First-principles data

- pyrite-type ruthenium disulfide(110) (Pa-3, cubic), slab thickness = 5.9 Å: GGA-PBEsol mean distance to the nearest neighbour 2.181 Å, distance between the film's outermost nuclei 5.687 Å, shortest distance between two atoms 2.123 Å
- Mg7Sb (Fm-3m), Cd substituting for Mg (next to 12 Mg), 1 in 28: GGA-PBEsol density of states within about 0.4 eV of the Fermi level 0.384 states/eV per atom